Simulation summary

Compound & System & Method & Result \\
\hline
gaseous RhF2Cl & name: chlorodifluororhodium & ωB97M-V//ωB97X-D3(BJ) & E(cation, optimized) − E(cation, neutral geometry) -0.08 eV \\
gaseous SiMe(NH2)3 & name: triamino(methyl)silane & ωB97M-V//ωB97X-D3(BJ) & E(cation, optimized) − E(cation, neutral geometry) -0.63 eV \\
gaseous CoClBr & name: bromochlorocobalt & ωB97M-V//ωB97X-D3(BJ) & E(cation, optimized) − E(cation, neutral geometry) -0.04 eV; anion relaxation energy (E_relaxed − E_neutral geometry) -0.06 eV \\
gaseous Mo(PhEt)2 & name: bis(ethylbenzene)molybdenum & ωB97M-V//ωB97X-D3(BJ) & E(cation, optimized) − E(cation, neutral geometry) -0.03 eV \\
gaseous MoCp2(OH) & name: bis(cyclopentadienyl)(hydroxo)molybdenum & ωB97M-V//ωB97X-D3(BJ) & E(cation, optimized) − E(cation, neutral geometry) -0.20 eV \\
gaseous OsO3 & name: osmium trioxide & ωB97M-V//ωB97X-D3(BJ) & E(cation, optimized) − E(cation, neutral geometry) -0.18 eV; anion relaxation energy (E_relaxed − E_neutral geometry) -0.31 eV \\
gaseous SiHF2I & name: difluoroiodosilane & ωB97M-V//ωB97X-D3(BJ) & E(cation, optimized) − E(cation, neutral geometry) -0.40 eV \\
gaseous ZnMe2(py) & name: dimethyl(pyridine)zinc & ωB97M-V//ωB97X-D3(BJ) & E(cation, optimized) − E(cation, neutral geometry) -1.03 eV \\
gaseous SiCl2I & name: dichloroiodosilyl radical & ωB97M-V//ωB97X-D3(BJ) & E(cation, optimized) − E(cation, neutral geometry) -1.11 eV; anion relaxation energy (E_relaxed − E_neutral geometry) -1.00 eV \\
gaseous Zn(NHtBu)2 & name: bis(tert-butylamido)zinc & ωB97M-V//ωB97X-D3(BJ) & E(cation, optimized) − E(cation, neutral geometry) -0.30 eV \\
gaseous PMe & name: methylphosphorus & ωB97M-V//ωB97X-D3(BJ) & E(cation, optimized) − E(cation, neutral geometry) -0.15 eV; anion relaxation energy (E_relaxed − E_neutral geometry) -0.04 eV \\
gaseous SnEt2 & name: diethyltin & ωB97M-V//ωB97X-D3(BJ) & E(cation, optimized) − E(cation, neutral geometry) -0.37 eV; anion relaxation energy (E_relaxed − E_neutral geometry) -0.08 eV \\
gaseous Cu(acac)(CO) & name: (acetylacetonato)(carbonyl)copper & ωB97M-V//ωB97X-D3(BJ) & E(cation, optimized) − E(cation, neutral geometry) -0.36 eV \\
gaseous SiPhCl2 & name: dichloro(phenyl)silicon & ωB97M-V//ωB97X-D3(BJ) & E(cation, optimized) − E(cation, neutral geometry) -1.17 eV; anion relaxation energy (E_relaxed − E_neutral geometry) -0.86 eV \\
gaseous GaMe(NiPr2) & name: (diisopropylamido)(methyl)gallium & ωB97M-V//ωB97X-D3(BJ) & E(cation, optimized) − E(cation, neutral geometry) -1.58 eV; anion relaxation energy (E_relaxed − E_neutral geometry) -0.46 eV \\
gaseous RuCl2Br2 & name: dibromodichlororuthenium & ωB97M-V//ωB97X-D3(BJ) & E(cation, optimized) − E(cation, neutral geometry) -0.06 eV; anion relaxation energy (E_relaxed − E_neutral geometry) -1.03 eV \\